DFT results

[r2SCAN+rVV10//rev-vdW-DF2] Al(Me-amd)Cl2 adsorbed on Al-terminated θ-CuAl2(001), Me-amd: N,N'-dimethylacetamidinate (remark: the same calculation in rev-vdW-DF2 missed its lab check on binding energies): harmonic ΔG_ads at 300 °C, 10 Pa = 0.04 eV, harmonic ΔG_ads at 400 °C, 10 Pa = 0.39 eV